DFT results

Within r2SCAN+rVV10 on r2SCAN geometries, one impact of a neutral 50 eV Ar atom on fluorinated m-HfO₂(1̄11) holding 18.3 F/nm², after 4.6/nm² exchanges of O for 2 F (at normal incidence, lateral offsets 0.85 Å from F (2.1 Å down from the top) and 1.61 Å from Hf (2.9 Å down from the top), surface at 0 K, at F_max on the projectile) (remark: not checked against measurements; one trajectory, not a mean) is found to have a PE vs. resting slab + distant projectile of 12.25 eV.
The Mg_Ga-Fe_Ga complex in α-GaN (charge 0, spin 2, about Cs symmetry, nucleus: Mg with 4 N at 2.02 to 2.14 Å, part of the defect, 3.15 Å from the atom with the most spin) was studied in HSE06, where its ²⁵Mg NQCC equals 9.23 MHz, its quadrupolar asymmetry parameter η_Q equals 0.41, its N↑ − N↓ in the atom's Voronoi cell equals -0.001 electrons, its s-projected spin magnetization within the atom's PAW sphere equals 0.002 electrons, its p contribution to the site's PAW-sphere spin magnetisation equals -0.001 electrons and its integrated d spin density inside the atomic PAW sphere equals -0.001 electrons.
Within rev-vdW-DF2, HCOOH(a) → COOH(a) + H(a) on the Ir(211) surface with a preadsorbed fluorine density of 12.8 atoms/nm² (1.09 nm² of surface per periodic cell) (remark: this method missed its lab check on clean surfaces' barriers; the layer rearranges into a higher form than its reference, and a lower one may exist; any barrier to entering the layer is left out) is found to have a transition-state energy relative to the gas-phase reactant of 0.24 eV.
The reaction NH3(g) → NH2* + H* (dissociative adsorption; NH2 goes to the In atom and H to the N atom) at two bonded surface atoms (bare In and bare N) on clean InN(11-20) (1.40 nm² cell) was studied in transition-state theory on rev-vdW-DF2//r2SCAN+rVV10 (remark: r2SCAN+rVV10 missed its lab check on barriers), where its log10 r (r in s⁻¹ per free site), from the gas phase at 1 Torr and 400 °C equals 4.2, its log10 r (r in s⁻¹ per free site), from the gas phase at 1 Torr and 550 °C equals 3.9, its log10 r (r in s⁻¹ per free site), from the gas phase at 1 Torr and 700 °C equals 3.8, its log₁₀ of the first-order rate constant for reaction from the adsorbed state, in s⁻¹, at 400 °C equals 5.3, its log₁₀ of the first-order rate constant for reaction from the adsorbed state, in s⁻¹, at 550 °C equals 6.8 and its log₁₀ of the first-order rate constant for reaction from the adsorbed state, in s⁻¹, at 700 °C equals 7.8.
the gas-phase protolysis Ru(CH3)Cp(CO)2 + N2H4 → Ru(NH2NH)(CH3)(CO)2 + CpH was studied in ωB97X-D3(BJ), where its Ru-N bond length in the first product (bond formed by the reaction) equals 1.99 Å, its first-product Mayer bond order for the newly created Ru–N bond equals 1.11, its Ru Hirshfeld charge (first product) equals 0.35 e, its r_H–C (new bond in product 2) equals 1.11 Å and its BO_Mayer(H–C) of the new bond in product 2 equals 0.92.
NH₂(ads) on Ru(101̄5) with an initial EtCp coverage of 1.8 per nm² (1.69 nm² of surface per periodic cell) was studied in RPBE//rev-vdW-DF2 (remark: the same calculation in rev-vdW-DF2 missed its lab check on clean surfaces), where its energy of formation from NH₃(g) and H₂(g) equals -0.57 eV.
An N atom (in F2N; bonded to 2 F, and to Ge of the surface) of reacted NF3 (split into F2N (on Ge) and F (on Ge)) on (2×1)-reconstructed Ge(100) surface with each dimer atom capped by one H (adsorption density 0.78 nm⁻²) was studied in r2SCAN on r2SCAN+rVV10 geometries (remark: other products may be lower; less sure, as electrons probably drifted into a level that the hole pulls down), where its Q_Bader of N (final state, incl. core-hole charge) equals 0.09 e and its increase in the adsorbate's Bader electron population with the core hole (an overestimate of the charge transfer) equals 0.53.
N_O with added F near the a-HfO₂/a-In₂O₃ interface (0.6 Å into the a-In₂O₃ from interface 1) was studied in r2SCAN (remark: one site in one model; includes a wider rearrangement of the stack; not checked against measurements), where its binding energy with respect to atomic F (positive = exothermic binding), q = +2 → +2 equals 3.81 eV.